## Sr3AgAl4 [Pmmn]
r2SCAN meta-GGA results
shear modulus: 11.2 GPa
Young's modulus: 30.5 GPa
Poisson ratio: 0.36
density: 3.45 g/cm³
hydrostatic bulk modulus: 36.3 GPa
universal anisotropy index: 16

## LaInGa [P3m1]
r2SCAN meta-GGA results
energy of formation: -0.7 eV/atom